DFT results

r2SCAN meta-GGA gives Cu self-diffusion along the Σ19 (331)[1-10] symmetric tilt grain boundary in fcc Cu (remark: this method missed its lab check) a vacancy migration barrier along [1-10] (Cu vacancy) of 0.27 eV, a vacancy migration barrier along [11-6] (Cu vacancy) of 0.34 eV, an Em(Cu_i) along [1-10], self-interstitial of 0.37 eV and an Em(Cu_i) along [11-6], self-interstitial of 0.51 eV.
r2SCAN+rVV10 predicts that Cu self-diffusion along the coincidence interface of Cu(111) with two sheets of graphene (matched at 12:13 surface cells, rotated by 16.1°, graphene strained by -1.5% and -1.5%) (remark: the same calculation in r2SCAN missed its lab check; an idealized interface) has a vacancy migration barrier along [-101] (Cu vacancy) of 0.65 eV, a vacancy migration barrier along [1-21] (Cu vacancy) of 0.65 eV, an Em(Cu_i) along [-101], self-interstitial of 0.06 eV and an Em(Cu_i) along [1-21], self-interstitial of 0.06 eV.